DFT results

At the RPBE//r²SCAN+rVV10 level, the reaction Hf(NEtMe)4 → Hf(NEtMe)3* + NEtMe* (dissociative adsorption) on bare β-Si3N4(0001) surface (1.50 nm² supercell) (remark: r2SCAN+rVV10 missed its lab check on barriers; other bonds change too) shows a reverse activation energy of 0.89 eV.
At the r²SCAN+rVV10 level, the reaction In-O-H* + HfCl4 → In-O-HfCl3* + HCl (next cycle's ligand exchange; following O-H* + InMe3 → O-InMe2* + CH4 and then O-InMe2* + H2O → O-InMe(OH)* + CH4 and then O-InMe(OH)* + H2O → O-In(OH)2* + CH4; the grafted In is bonded to one O and one OH of the surface) on hydroxylated α-cristobalite SiO2(101) with 4.9 single silanols per nm² (1.63 nm² supercell) shows a Hf-O bond length of the newly formed bond in the product of 1.89 Å.
At the r²SCAN+rVV10//rev-vdW-DF2 level, the surface reaction CHNH2_ads → NH2_ads + CH_ads over Ru(10-11) (remark: the same calculation in rev-vdW-DF2 missed its lab check) shows an activation energy (Ea) relative to the adsorbed reactant state of 0.87 eV.
According to DLPNO-CCSD(T)/CBS//B3LYP-D4 plus ωB97M-V/SMD solvation, the hydrolytic cleavage of the Si–H bond in Si(SiH3)2(OH)-H (a cluster representing silicon) in liquid water (associative pathway in pure water, 3 extra explicit H2O) (remark: this method missed its lab check; in ωB97M-V/SMD it lies below a neighboring minimum, so is no barrier from that side) has a Gibbs free energy of the first transition state (Si-O bond formation and 2 H transfers) relative to the separated reactants at 25 °C of 103.7 kJ mol⁻¹.
According to HSE06 on r²SCAN geometries, an In atom (bonded to 5 O at 2.05 to 2.20 Å) in amorphous InGaZnO4 of low density (5.24 g/cm³) (defect-free, quenched sample 4) (remark: such values missed their lab check, which had only other elements; a learned potential made the glass) has a nuclear quadrupole interaction constant C_Q(¹¹⁵In) of -163 MHz.
At the detailed balance with unit sticking on r²SCAN+rVV10//rev-vdW-DF2 level, SiF2I2 adsorbate on Mo5Si3(110), Si-terminated (remark: the same calculation in rev-vdW-DF2 missed its lab check on binding energies) shows a log10 of the desorption rate constant in s⁻¹ at 200 °C of 11.3, a log10 of the desorption rate constant in s⁻¹ at 300 °C of 12.2 and a log10 of the desorption rate constant in s⁻¹ at 400 °C of 12.8.
At the scalar-relativistic ωB97M-V level, a pair of neutral B and Ba atoms in vacuum (lowest-lying state found, measured from the free-atom dissociation limit) (remark: not checked against measurements) shows a potential energy of interaction with the atoms 0.45 Å apart of 818.2 eV, a potential energy of interaction with the atoms 0.5 Å apart of 615.1 eV, a potential energy of interaction with the atoms 0.6 Å apart of 358.2 eV, a potential energy of interaction with the atoms 0.7 Å apart of 220.0 eV, a potential energy of interaction with the atoms 0.8 Å apart of 142.5 eV and a potential energy of interaction with the atoms 0.9 Å apart of 95.13 eV.
According to GGA-PBEsol, copper (Cu) (Fm-3m) (constant hydrostatic P = −2 GPa, (111)[11-2] shear, other σij relaxed, stress and strain referenced to the state under P alone) has a shear stress based on instantaneous area at a shear strain γ of 1.4% of 0.50 GPa, a shear stress based on instantaneous area at a shear strain γ of 3.5% of 1.14 GPa, a shear stress based on instantaneous area at a shear strain γ of 7% of 1.91 GPa, a shear stress based on instantaneous area at a shear strain γ of 10.5% of 2.32 GPa, a shear stress based on instantaneous area at a shear strain γ of 12.2% of 2.40 GPa and a shear stress based on instantaneous area at a shear strain γ of 14% of 2.41 GPa.
According to HSE06 + one-dimensional multiphonon theory, substitutional Pt adjacent to substitutional Sn in diamond cubic silicon (Fd-3m) (total magnetization (μB): 0 for q = 0, 1 for q = -1) (remark: the spin is unsure; from an extrapolated curve; such values missed their lab check badly, and real capture can be far faster) has a σn(T = 300 K) for direct multiphonon capture of an electron at a defect of charge 0 of 4.4e-15 cm², a σn(T = 150 K) for direct multiphonon capture of an electron at a defect of charge 0 of 7e-15 cm², a σn(T = 450 K) for direct multiphonon capture of an electron at a defect of charge 0 of 3.2e-15 cm², an electron trapping coefficient at 300 K via direct multiphonon emission, trap charge state 0 prior to capture of 9.2e-08 cm³/s and a thermal activation energy of σn near 300 K, electron capture at q = 0 of -0.02 eV.
According to HSE06, an N vacancy near the interface of a Si3N4 layer on the polar faces of GaN (interface 2: N-polar GaN(000-1) against Si3N4, site 3.3 Å into GaN with 4 Ga neighbours) (remark: one site in one model; this method missed its lab check) has a vertical charge transition level above the GaN VBM (charge +1 → 0) of 3.70 eV, an energy gained by relaxing the defect in charge state 0 from the geometry of charge state +1 of 0.80 eV, a vertical charge transition level above the GaN VBM (charge 0 → +1) of 2.10 eV, an energy gained by relaxing the defect in charge state +1 from the geometry of charge state 0 of 0.81 eV and a 1D configuration coordinate offset ΔQ, charge states +1/0 of 3.8 amu^½ Å.
At the HSE06 on r²SCAN geometries level, an O atom (bonded to 3 In and 1 Zn at 2.02 to 2.22 Å) in a-In–Ga–Zn–O with cation ratio In:Ga:Zn = 5:1:3 (no defects, quench #2) (remark: such values missed their lab check; a learned potential made the glass) shows a C_Q (e²qQ/h) of ¹⁷O of 2.94 MHz.
At the ωB97M-V//PBE0-D3(BJ) level, the gas-phase reaction SiMe2(NMe2)2 + NH3 → SiMe(NH2)(NMe2)2 + CH4 shows a reaction enthalpy change, ΔH_rxn (298 K) of -66.4 kJ mol⁻¹, a ΔG (298 K, 1 bar) of -65 kJ mol⁻¹, a ΔG (500 K, 1 bar) of -64 kJ mol⁻¹ and a ΔG (700 K, 1 bar) of -63 kJ mol⁻¹.